formula & symmetry & method & result \\
\hline
F2H4MnN2 & C2/m & r2SCAN+rVV10 shifted to the HSE06 gap & direct-transition absorption onset at α = 1 × 10⁴ cm⁻¹ 3.16 eV; theoretical absorption onset relative to the band gap 0.04 eV; direct-transition absorption onset at α = 10 × 10⁴ cm⁻¹ 3.18 eV; α_direct at λ = 589 nm 0.00 per μm; ideal PCE at 0.5 μm absorber thickness (direct transitions only) 3.0 % \\
YbNiB4 & Pbam & r2SCAN meta-GGA & interband part of Im ε(ω) at a photon energy of 3 eV 12; interband part of Im ε(ω) at a photon energy of 5 eV 6.7 \\